Calculated properties

| Formula | System | Method | Remark | N-H bond length (charge state +2) [Å] | Harmonic N-H stretch wavenumber (charge state +2) [cm-1] | Anharmonic N-H stretch wavenumber (charge state +2) [cm-1] | Harmonic N-D stretch wavenumber (charge state +2) [cm-1] | Anharmonic N-D stretch wavenumber (charge state +2) [cm-1] |
|---|---|---|---|---|---|---|---|---|
| Si on Ga's site with added H near the interface of Al2O3 on Al0.25Ga0.75N(0001) | depth 3.4 Å in the Al0.25Ga0.75N, Ga-polar (0001) face against Al2O3, interface 1 | DFT-r2SCAN | one site in one model; the passivant doesn't stay bonded at the defect; this method missed its lab check | 1.014 | 3486 | 3334 | 2547 | 2465 |